First-principles data

Within r2SCAN+rVV10, the tantalum rhenium palladium selenide Ta12Re4PdSe2 in #139 (spin-restricted) is found to have an average volume per atom of 17.4 Å3/atom. Nb7Cu intermetallic in #166 was studied in r2SCAN, where its E_f equals 0.09 eV atom⁻¹. GdRh3B in Pm-3m was studied in r2SCAN, where its bulk modulus B equals 192 GPa. Within r2SCAN, lithium metaphosphate in #91 is found to have an electronic contribution to the dielectric constant from r2SCAN of 2.14. Within r2SCAN+rVV10, the silver vanadium fluoride AgVF6 in #148 is found to have a net spin moment of 0.00 μB per atom. vanadium tetrafluoride in #64 was studied in r2SCAN+U+rVV10 fit to orders, where its spin-wave bandwidth from exchange constants fitted to magnetic orderings equals 24 meV, its Weiss constant from a fit to ordered spin states equals -46 K and its spin-wave velocity v_sw from exchange constants fitted to different magnetic orders equals 9.8 km s⁻¹. Within r2SCAN, KCaCu2P2 in P63/mmc is found to have a bulk modulus B of 60 GPa. ordered MgSe0.5S0.5 in #166 was studied in HSEsol, where its calculated minimum direct energy gap equals 3.73 eV, its crystallographic density D_x equals 3.57 g/cm3 and its decomposition energy ΔE_d (compound minus competing phases) equals 12 meV atom⁻¹.